DFT results

Q: What does strained cells' stresses (r2SCAN) give for LiMoO₂ in P1̄ (temperature: 900, bands: hse06, carriers: electrons, doping: 19)?
A: The longitudinal elastic modulus (AMSET input) is 304 GPa.

Q: What does strained cells' stresses (r2SCAN) give for Cu₂ZnTiTe₄ in P4̄2m (temperature: 600, bands: hse06, carriers: holes, doping: 19)?
A: The longitudinal elastic modulus (AMSET input) is 58 GPa.